Formula, Space group, Case, Method, Result
InSrH₃ (indium strontium hydride), "Pm3̄m, cubic", keeping the LiSrH₃ lattice, rVV10, N(E) within ~0.2 eV of EF 0.447 states/eV per atom
Ru-Ni-Al compound Ru₂NiAl, "Fm3̄m, cubic", P = 2 GPa, PBE, N(E) within ~0.2 eV of EF 1.112 states/eV per atom; average vF 2.765 10⁵ m/s
MgCdW₂O₆ (magnesium cadmium tungsten oxide), "R3, rhombohedral", -, PBE, N(E) within ~0.2 eV of EF 0.557 states/eV per atom
Cd4SnS3Te2, I4mm, on the lattice of Pb4SnS3Te2, LDA, N(E) within ~0.2 eV of EF 0.259 states/eV per atom